HSE06@PBE predicts that β-GaS (P63/mmc, No. 194) (initial space group P63/mmc) has a computed energy band gap of 2.27 eV. As measured, GaS (P63/mmc) has a band gap of 2.5 eV.